Calculated properties

Within r²SCAN, MgAg6Ga5 (space group C2/m) is found to have an absorptive part of the interband relative permittivity at 0.5 eV of 163, an absorptive part of the interband relative permittivity at 0.75 eV of 76, an absorptive part of the interband relative permittivity at 1 eV of 45, an absorptive part of the interband relative permittivity at 1.25 eV of 32, an absorptive part of the interband relative permittivity at 1.5 eV of 24 and an absorptive part of the interband relative permittivity at 2 eV of 18.

Within r²SCAN, ordered FeGa0.5Al0.5 (space group P4/mmm) (remark: metallic, and in good metals electrons carry most of the heat) is found to have a B/G of 1.74, a longitudinal speed of sound of 6.09 km s⁻¹, a transverse sound velocity of 3.47 km s⁻¹, a Debye velocity of 3.86 km s⁻¹, a T_Debye of 491 K and a κ_min of 1.3 W/m-K.

CrSn2F6 (space group P-1) was studied in r2SCAN+U+rVV10, where its effective mass of holes at 3° to the b-axis equals 11 m₀.

Ac2MgGa7 (space group P-4m2) was studied in r²SCAN, where its volume per atom equals 22.0 Å^3/atom.

C11H15Cl6NO3 (space group P21) was studied in r2SCAN+rVV10, where its formation energy relative to the convex hull equals 224 meV per atom, its crystal binding energy relative to isolated atoms equals 4.29 eV atom⁻¹ and its crystallographic density Dx equals 1.71 g cm⁻³.

Within r2SCAN+rVV10, BiSn3Se6 (space group P2_1/m) is found to have a ⟨q_Bader⟩(Bi) of 1.04 e, a ⟨q_Bader⟩(Sn) of 1.14 e and a ⟨q_Bader⟩(Se) of -0.74 e.

Within r2SCAN+rVV10, C12H18N6O (space group C2/c) is found to have a N 2p orbital occupancy per atom of 3.4 and a N 2p-band center vs. VBM (occupied states) of -4.08 eV.

Within r²SCAN, Zr9W4Ni (space group P6_3/mmc) is found to have a zz component of the Ni electric-field-gradient tensor in its principal axis system of 6.91 ×10²¹ V/m², an asymmetry parameter of the electric field gradient at Ni of 0.00, a magnitude of the Ni quadrupole coupling constant of 27.1 MHz and a maximum nickel nuclear quadrupole resonance (NQR) frequency of 13.5 MHz.

RbCdScS3 (space group P2_1/m) was studied in r2SCAN+rVV10 shifted to the HSE06 gap, where its refractive index at 589 nm in a direction 30° from the a axis equals 2.23, its refractive index n along [010] at λ = 589 nm equals 2.38 and its refractive index at 589 nm at 50° to the c axis equals 2.44.

Rb3Pu2Br8 (space group C2/m) was studied in r2SCAN+U, where its Pu 6d contribution to N(EF) in states per eV per Pu atom equals 0.067, its Pu 5f contribution to N(EF) in states per eV per Pu atom equals 4.60 and its Br 4p contribution to N(EF) in states per eV per Br atom equals 0.039.

Cs3Pb2Cl7 (space group I4/mmm) was studied in r2SCAN shifted to the HSE06 gap + SOC, where its static refractive index n(0) equals 1.89, its electronic part of the relative permittivity (εel) equals 3.55, its real refractive index (589 nm) equals 2.08, its long-wavelength refractive-index anisotropy equals 0.043, its birefringence at a wavelength of 589 nm equals 0.177 and its photon energy at which the direct absorption coefficient reaches 1 μm⁻¹ equals 2.08 eV.

Within r²SCAN, Mg2Mn12P7 (space group P-6) is found to have a volume per atom of 13.3 Å^3/atom.

CuMgPt2O6 (space group Cmmm) was studied in r2SCAN shifted to the HSE06 gap, where its n (E ∥ a, λ = 589 nm) equals 2.59, its refractive index n along [010] at λ = 589 nm equals 2.72 and its n (E ∥ c, λ = 589 nm) equals 2.72.

Sr3ScBi3 (space group C2/m) was studied in r2SCAN+rVV10, where its B/G equals 2.42, its longitudinal speed of sound equals 2.90 km s⁻¹, its transverse sound velocity equals 1.50 km s⁻¹, its Debye velocity equals 1.68 km s⁻¹, its T_Debye equals 148 K and its κ_min equals 0.29 W/m-K.

Within r²SCAN, Sc6IrIn5 (space group Immm) is found to have an absorptive part of the interband relative permittivity at 3 eV of 14 and an absorptive part of the interband relative permittivity at 5 eV of 11.

La3Ni2Rh2Si4 (space group Immm) was studied in r²SCAN, where its Drude plasma energy ħΩ_p equals 3.57 eV, its Fermi velocity vF (rms) equals 3.77 ×10⁵ m/s, its ρλ equals 15.5 ×10⁻¹⁶ Ω m², its minimum plasma frequency equals 2.30 eV, its maximum Drude plasma frequency equals 4.18 eV and its ρλ product along the best axis equals 11.6 ×10⁻¹⁶ Ω m².